Calculations on an isolated slab with 8 metal-atom layers built from bulk ferroelectric Pca21 Hf0.5Zr0.5O2 in the (101) orientation (polar axis c, Hf and Zr in alternate planes, with 2 H2O taken up on each face per 37 Å² cell) with r²SCAN+rVV10 (remark: not checked against measurements; it may have no barrier to the lower form; sensitive to the arrangement of H; only metastable; the k-mesh can miss a band edge) yield an IP of the P+ surface of 4.17 eV, an ionisation potential at the negatively polarised face of 7.16 eV, an electron affinity (EA) on the face with positive polarisation charge of 1.06 eV, an electron affinity of the negative polar surface of 4.04 eV and a calculated bandgap energy (counting any surface states) of 3.11 eV.
With one-shot HSE06 on r²SCAN+rVV10 orbitals and geometries, we obtain for a free-standing (100) film of 6 cation layers cut from polar orthorhombic (Pca21) HfO2 (polar axis c, with 2 HCl taken up on each face per 25 Å² cell) (remark: not checked against measurements; sensitive to the arrangement of H; the k-mesh can miss a band edge) an ionization energy averaged over both surfaces of 8.58 eV, an EA (average of both surfaces) of 3.33 eV and a calculated bandgap energy (counting any surface states) of 5.25 eV.
Calculations on a free-standing ZrO2 slab (parent phase: monoclinic P21/c, orientation: (110), cation layers: 8) (with 2 H2O taken up on each face per 39 Å² cell) with one-shot HSE06 on r²SCAN+rVV10 orbitals and geometries (remark: this method missed its lab check; sensitive to the arrangement of H; the k-mesh can miss a band edge) yield an ionisation energy from the bulk band edge (mean of both faces) of 6.58 eV.